OFR2 gives the (001) surface of Nb2MoGe6 (niobium molybdenum germanide) (C222, No. 21) (thickness t = 13.4 Å) a N(E) within ~0.2 eV of EF of 0.588 states/eV per atom.
r2SCAN+D3(BJ) gives the (110) surface of La2AgP2O (C2/m, No. 12) (thickness t = 12.1 Å) a γ_surf of 1.35 J/m^2.
vdW-DF predicts that the (110) surface of CaLaInGa intermetallic (F-43m, No. 216) (thickness t = 10.7 Å) (remark: doubtful: it includes the strain energy of another functional's geometry) has a γ_surf of 0.75 J/m^2.
r2SCAN gives the (010) surface of SrMg3SnN4 (strontium magnesium tin nitride) (Cm, No. 8) (thickness t = 5.2 Å) an E_vac − E_VBM of 3.91 eV.
PBEsol gives a Si-on-As substitution in HfRhAs (hafnium rhodium arsenide) (Pnma, No. 62) (1 out of 8) a substitution energy E_sub of -0.41 eV.
LDA predicts that a neutral native Cu interstitial in CaCu2Zn9 intermetallic (P6/mmm, No. 191) (pure-element reservoirs, 36-atom supercell) (remark: doubtful: it includes the strain energy of another functional's geometry) has a formation energy E_f of 0.01 eV.
TASK gives a two-dimensional crystal of GeI2 (P-3m1, No. 164) (N = 2 layers) an E_vac − E_VBM of 5.98 eV.
PBEsol+D3 gives the (11-20) surface of CdAlAsSe (R3m, No. 160) (thickness t = 6.2 Å) an electron affinity χ of 4.21 eV.
PET-OMat-S (machine-learned potential) predicts that V2AlN (vanadium aluminum nitride) (R-3m, No. 166) has an enthalpy of formation of -0.76 eV atom⁻¹.
PBEsol predicts that a (10-10)-oriented film of MgNi2In intermetallic (thickness: approx. 11 Å, indexing: ordered cell) has an a of 4.262 Å, a lattice constant b of 7.552 Å, a nearest-neighbor distance averaged over all atoms of 2.454 Å and a height difference Δz between the highest and lowest atoms of 9.708 Å.
OFR2 predicts that neutral interstitial C in SrCd2Ge2 (strontium cadmium germanide) (I4/mmm, No. 139) (25-site supercell) has a N(E) within ~0.4 eV of EF of 0.331 states/eV per atom.
r2SCAN+SOC gives TiW6 intermetallic (R-3m, No. 166) a N(E) within ~0.4 eV of EF of 0.457 states/eV per atom.
PBEsol predicts that the (001) surface of YFe4Sn6 intermetallic (I-42m, No. 121) (thickness t = 4.7 Å) has a work function Φ of 4.17 eV.
PBEsol gives Cd substituting for Zn (next to 4 Se) in Zn4SSe3 (P-4m2) (1 in 16) a substitution energy E_sub of 0.36 eV.
PBEsol+DMFT predicts that the (110) surface of CoNiAs (cobalt nickel arsenide) (F-43m, No. 216) (thickness t = 3.8 Å) has a largest screened d-shell local moment in the paramagnetic phase of 0.830 μB and a maximum equal-time d-shell moment of 1.544 μB.
MS-B86bl gives Ag2SiSTe2 (Cmc21, No. 36) a strong-absorption onset (α = 10 μm⁻¹) of 1.562 eV, a spectral reflectance at 589 nm of 29.43 %, a n(589 nm) of 3.114, an extinction coefficient at 589 nm of 0.851, a n(193 nm) of 1.835 and an extinction coefficient at 193 nm of 1.856.
r2SCAN predicts that the (100) surface of CsTl4I5 (cesium thallium iodide) (Immm, No. 71) (thickness t = 9.9 Å) has a nearest-neighbor distance averaged over all atoms of 3.344 Å, a slab thickness d between the centres of the outermost atoms of 8.264 Å and a shortest interatomic distance d_min of 3.272 Å.
PBEsol predicts that an Os-on-Fe substitution in Fe4Ir3Ni intermetallic (C2/m, No. 12) (1 out of 16) (remark: not the ground state) has an a of 5.207 Å, a lattice constant b of 5.205 Å, a unit-cell edge length c of 7.683 Å, an average distance from the dopant site to its 12 nearest neighbors of 2.599 Å and a change in cell volume per atom of 1.031 %.
HSE06 gives the (001) surface of Ru5AuGa6 intermetallic (Immm, No. 71) (thickness t = 19.1 Å) (remark: doubtful: it includes the strain energy of another functional's geometry) a γ_surf of 2.04 J/m^2.
PBEsol gives Mg2Sc2Co (I4/mmm) a magnetic moment of 0.12 μB per atom.
r2SCAN predicts that Pd4Ge4SeS3 (P1) has a cell volume per atom of 17.6 Å3/atom.
r2SCAN gives an Ag-on-Rh substitution (next to 2 Rh and 6 Sn) in Rh3Sn4 intermetallic (R-3m, No. 166) (1 out of 12) a substitution energy E_sub of 0.77 eV.
r2SCAN+SOC gives the (100) surface of Ba2MgAs2 (barium magnesium arsenide) (Cmc21, No. 36) (thickness t = 4.5 Å) (remark: doubtful: it includes the strain energy of another functional's geometry) a γ_surf of 0.60 J/m^2.
PET-MAD-S 1.6 (machine-learned potential) predicts that Li2MgCdAs2 (P-4m2) has a cell volume per atom of 20.0 Å3/atom.